Calculated properties

| Compound | Symmetry | Functional | Remark | Result | measured |
|---|---|---|---|---|---|
| Ga2Nb3N | P4132, No. 213 | r²SCAN | - | optical reflectivity R at 450 nm 49 %; optical reflectivity R at 550 nm 51 %; optical reflectivity R at 633 nm 55 %; optical reflectivity R at 650 nm 55 % | - |
| VPdSrO5 | P-1, No. 2 | r²SCAN | - | electron effective mass 17.00 m₀ | - |
| Lu2W3O12 | C2/c | r2SCAN shifted to the HSE06 gap | - | zero-frequency electronic refractive index 2.06; electronic dielectric constant 4.26; index of refraction n for 589 nm light 2.11; long-wavelength birefringence 0.072; Δn at 589 nm 0.077; Abbe number (νd) 34 | - |
| Au4RhBa8 | R-3m, No. 166 | r²SCAN | - | resistivity × MFP, worst axis 44.7 ×10⁻¹⁶ Ω m²; current spin polarization 34 % | - |
| Sn3Pd4Ba2As | P-4m2, No. 115 | r²SCAN | - | optical reflectivity R at 450 nm 36 %; optical reflectivity R at 550 nm 54 %; optical reflectivity R at 633 nm 65 %; optical reflectivity R at 650 nm 66 % | - |
| Cs2SeCl4 | I4/mmm | r2SCAN+rVV10 | - | heat of formation -1.5 eV/atom | - |
| GaSr3Ba | C2/m, No. 12 | r²SCAN | - | bulk modulus B 16 GPa | - |
| ordered Hf0.75Ti0.25Se2 | R-3m, No. 166 | r2SCAN+rVV10 | - | bulk modulus B 34 GPa | - |
| orthorhombic MoBi2O6 | - | r²SCAN | - | modulus of rigidity (G) 45.8 GPa; modulus of elasticity in tension 103 GPa; transverse contraction ratio 0.12; mass density 8.07 g cm⁻³; bulk modulus under hydrostatic loading 45.0 GPa; elastic anisotropy index Aᵁ 0.59 | density = 8.26 g/cm³ (γ, koechlinite, pycnometry) |
| Ni2Sc2Si | C2/c, No. 15 | r²SCAN | - | Sc 3d contribution to N(EF) in states per eV per Sc atom 0.70; Ni 3d contribution to N(EF) in states per eV per Ni atom 0.36; Si 3p contribution to N(EF) in states per eV per Si atom 0.35 | - |
| Sr2TmReO6 | Fm-3m | HSE | 4f levels left out | computed bandgap 0.1 eV | - |
| Na4Cu(P3O9)2·4H2O | P-1 | r²SCAN | - | E_hull 25 meV atom⁻¹; E_coh 4.59 eV/atom; mass density 2.62 g cm⁻³ | - |